First-principles data

A (11-20) slab of Si-XII (H-capped slab of thickness 11.8 Å) was studied in AM05, where its electron affinity equals 3.85 eV.

Within HSE06@PBE, a sheet of Re3Te2Se2Br (P-1, triclinic) (N = 2 layers) is found to have an electron affinity of 4.76 eV.

Within PBEsol, the (111) surface of diamond-cubic Ge (Fd-3m) (10.0 Å film, hydrogen-capped) is found to have an electron affinity of 4.23 eV.

Within PBE+D3(BJ), a sheet of beta-GaS (P63/mmc, hexagonal) (N = 3 layers) is found to have an electron affinity of 3.97 eV.

Within HSEsol, a (100) film of TiO2 (approximately 12 Å thick) is found to have an electron affinity of 3.91 eV.

Within PBEsol+D3(BJ), a sheet of In2SeS (R3m) (2 layers) (remark: doubtful) is found to have an electron affinity of 4.95 eV.

Within PBE, the (0001) surface of alpha-Ga2O3 (R-3c) (6.7 Å film) is found to have an electron affinity of 4.17 eV. Experiment gives Ga2O3 (β) an electron affinity of 4 eV (bulk).

Within PBE, a (11-20) slab of Pb3CdTe4 (R-3m, rhombohedral) (6.7 Å thick film) is found to have an electron affinity of 4.01 eV.

Within PBEsol, a sheet of Mn2NiPtCl8 (remark: not the ground state) is found to have an electron affinity of 5.78 eV.

The (11-20) surface of 2H-SiC (P63mc) (10.8 Å film, hydrogen-capped) was studied in PBE, where its electron affinity equals 2.26 eV.

The (100) surface of NaBiS2 (Fdd2) (10.2 Å film) was studied in PBE, where its electron affinity equals 3.87 eV.

Within HSE06@PBE, a (001) slab of tetragonal gamma-LiAlO2 (4.7 Å thick film) is found to have an electron affinity of 2.25 eV.